DFT results

When Sn-site Sb complexed with Sn-site Zn in rutile SnO₂ (No. 136) (charge +1, spin 1, about C1 symmetry, nucleus: Sn with 6 O at 2.00 to 2.14 Å, 2.14 Å from the atom with the most spin) is calculated with r2SCAN on HSE06 geometries (remark: the isotropic part lacks core polarization), the Fermi contact term of the ¹¹⁹Sn hyperfine interaction is 77.9 MHz and the ¹¹⁹Sn dipolar hyperfine coupling T (A∥ = a_iso + 2T) is 2.66 MHz.